Computed values

At the ωB97M-V/SMD//B3LYP-D4 with no outer waters level, [Hg(C2H5NO2)(OH)]+ in aqueous media (distorted T-shaped, singlet, ligand bound by 1 amine N and 1 carboxyl O, protonated at carboxyl O; ligand, in any protonation state: glycinate) shows a q_IAO(Hg) of 1.33 e, an intrinsic atomic orbital charge on the glycinate ligand of 0.30 e, a hydroxo ligand charge q(OH) from IAO population analysis of -0.63 e and a q_IAO(most positive H) of 0.440 e.
At the r2SCAN level, O-substituted wurtzite AlN (anion-site fraction 6.25%) with compensating cation vacancies (cation-site fraction 2.08%) ((0001) film at 0% biaxial strain, Al47N45O3 cell, single domain) (remark: not checked against measurements) shows a second-order elastic constant C11 of 389 GPa, a second-order elastic constant C12 of 132 GPa, a second-order elastic constant C13 of 103 GPa, a second-order elastic constant C33 of 365 GPa and a second-order elastic constant C44 of 118 GPa.
At the r2SCAN with a full core hole level, an O atom (neighbours Ga at 1.80 Å (which has 3 O), Ga at 1.86 Å (4 O), Zn at 2.01 Å (4 O); 2.18 Å from the defect) at an O vacancy (charge +2; the missing O was bonded to 1 In, 1 Ga and 1 Zn; nearest metals Zn at 1.9 Å, In at 2.2 Å, Ga at 2.5 Å, Ga at 3.2 Å and Ga at 3.3 Å) in low-density a-InGaZnO4 (ρ = 4.75 g/cm³) (spectrum broadened by 1 eV, photon energies calibrated using the experimental ZnO peak) (remark: such values missed their lab check; a learned potential made the glass) shows an oxygen K-edge XAS onset (0.25 Mb cross-section threshold) of 532.23 eV, an intensity-weighted mean energy of the O K-edge absorption (528–548 eV) of 538.54 eV, a photon energy of the 1st of 3 absorption maxima at the oxygen K edge of 534.3 eV, an O K-edge absorption peak energy (2nd of 3 peaks) of 537.8 eV and a hν at O K-edge XAS peak 3 of 3 of 539.7 eV.
According to HSE06, O vacancy decorated with 2 H atoms near the amorphous Al2O3/amorphous InGaZnO4 interface (6.6 angstroms inside the InGaZnO4 (amorphous) from interface 2) (remark: one site in one model; includes a wider rearrangement of the stack; not checked against measurements) has a BE (positive if bound) vs. 2 separate interstitial H 4.7 Å into a-InGaZnO4, E_F set at the a-InGaZnO4 CBM of -0.93 eV.
According to r2SCAN, an O atom (bonded to 3 Ga; 3.55 Å from the defect) (the higher in coupling of 2 such) at interstitial H (charge +1; as a hydroxyl; nearest metals Ga at 2.4 Å, Ga at 2.5 Å, Ga at 2.6 Å, Ga at 2.6 Å and Ga at 2.7 Å) in amorphous Ga2O3 (remark: such values missed their lab check; a learned potential made the glass) has a nuclear quadrupole coupling constant C_Q of ¹⁷O of 6.11 MHz and an electric field gradient asymmetry parameter of 0.34.
According to transition-state theory on HSE06-D3(BJ)//r2SCAN+rVV10, the reaction SiH3Cl(g) → SiH2Cl* + H* (dissociative adsorption) at the two atoms of one dimer (bare Ge and bare Ge) on otherwise H-covered Ge(001) with a (2×1) reconstruction (2.56 nm² slab cell) (remark: r2SCAN+rVV10 missed its lab check on barriers) has a log10 of the rate in s⁻¹ per unoccupied site for gas-phase reactant at 1 Torr crossing the barrier at 300 °C of 2.1, a log10 of the rate in s⁻¹ per unoccupied site for gas-phase reactant at 1 Torr crossing the barrier at 400 °C of 2.1, a log10 of the rate in s⁻¹ per unoccupied site for gas-phase reactant at 1 Torr crossing the barrier at 500 °C of 2.1, a log₁₀ of the first-order rate constant for reaction from the adsorbed state, in s⁻¹, at 300 °C of 8.3, a log₁₀ of the first-order rate constant for reaction from the adsorbed state, in s⁻¹, at 400 °C of 8.8 and a log₁₀ of the first-order rate constant for reaction from the adsorbed state, in s⁻¹, at 500 °C of 9.2.
According to PBE0-D3(BJ), the gas-phase reaction Zn(NMe2)2 + NH3 → Zn(NH2)(NMe2) + HNMe2 has an imaginary frequency of the transition state (absolute value) of 1276 cm-1, a transition-state N-H bond length (bond being broken) of 1.271 Å, a transition-state Zn-N bond length (bond being broken) of 2.011 Å, a transition-state N-H bond length (bond being formed) of 1.344 Å and a transition-state Zn-N bond length (bond being formed) of 2.027 Å.
At the scalar-relativistic MP2 level, an isolated pair of neutral Cu and Os atoms (lowest electronic state found, relative to the separate atoms) (remark: not checked against measurements; lacks spin-orbit coupling, which matters here) shows an interaction potential at an internuclear distance of 1 Å of 153.0 eV, an interaction potential at an internuclear distance of 1.1 Å of 93.39 eV, an interaction potential at an internuclear distance of 1.2 Å of 57.24 eV, an interaction potential at an internuclear distance of 1.3 Å of 35.10 eV, an interaction potential at an internuclear distance of 1.4 Å of 21.68 eV and an interaction potential at an internuclear distance of 1.5 Å of 13.67 eV.
According to ωB97M-V//ωB97X-D3(BJ), gaseous BH2(SiH3) (name: (silyl)borane) (remark: not checked against measurements) has a vertical ionization potential of 10.91 eV, an IP_ad of 9.58 eV, a vertical electron affinity of 0.52 eV, an EA_ad of 0.78 eV and a vertical detachment energy of the anion of 0.90 eV.
According to RPBE on rescaled r2SCAN geometries, migration of the H interstitial in Si2Zr [Cmcm, orthorhombic] (remark: not checked against measurements) has a classical energy barrier to three-dimensional migration (no ZPE) of 0.58 eV and a migration energy E_m for three-dimensional diffusion including r2SCAN ZPE of 0.56 eV.
According to B2GP-PLYP-D3(BJ)//ωB97X-D3(BJ), the gas-phase dissociative electron attachment e⁻ + AlH2(hmds) → AlH(hmds) + H⁻ (hmds: bis(trimethylsilyl)amido) (remark: not checked against measurements) has a thermochemical threshold at 0 K of 3.02 eV.
According to binary-encounter-Bethe (BEB) theory on Hartree-Fock orbitals with an ωB97M-V threshold, gaseous Se(NMe2) (name: (dimethylamido)selenium) (remark: not checked against measurements) has a total electron-impact ionization cross section Q_ion(50 eV) of 11.5 Å², a total electron-impact ionization cross section Q_ion(70 eV) of 11.9 Å², a total electron-impact ionization cross section Q_ion(100 eV) of 11.4 Å², a total electron-impact ionization cross section Q_ion(200 eV) of 8.80 Å², a total electron-impact ionization cross section Q_ion(500 eV) of 5.06 Å² and a total electron-impact ionization cross section Q_ion(1000 eV) of 3.04 Å².